DFT results

MoP(11-20) surface (P-6m2), d_slab = 14.6 Å by PBE -> density of states within about 0.2 eV of the Fermi energy 0.725 states/eV per atom
CoRh(10-10) surface (R-3m), d_slab = 3.8 Å by PBEsol -> density of states within about 0.2 eV of the Fermi energy 1.606 states/eV per atom, spin polarization near E_F -29.43 %, maximum spin magnetic moment on a single atom 1.975 μ_B
PtNiGeSi (P21/m) by r²SCAN -> density of states within about 0.2 eV of the Fermi energy 0.343 states/eV per atom
PtRu(100) surface (Pmn2_1), d_slab = 5.4 Å by r²SCAN -> density of states within about 0.2 eV of the Fermi energy 1.410 states/eV per atom
GeMoSi(100) surface (I4mm), d_slab = 8.2 Å by PBE -> density of states within about 0.2 eV of the Fermi energy 0.664 states/eV per atom
C2MoTa(11-20) surface (P-6m2), d_slab = 8.9 Å by r²SCAN -> density of states within about 0.2 eV of the Fermi energy 0.487 states/eV per atom
MoNi4(001) surface (I4/m), d_slab = 5.3 Å by LDA -> density of states within about 0.2 eV of the Fermi energy 1.117 states/eV per atom
Mo2W3(010) surface (Fmmm), d_slab = 4.5 Å by PBEsol -> density of states within about 0.2 eV of the Fermi energy 0.919 states/eV per atom